formula & system & theory & In-C distance at the transition state (a bond that the reaction breaks) [Å] & lower bound on the transition state's imaginary frequency [cm-1] \\
\hline
bare Al(111) surface & reaction InMe3 → InMe2* + Me* (dissociative adsorption), 1.10 nm² cell & r²SCAN+rVV10 & 2.29 & 122 \\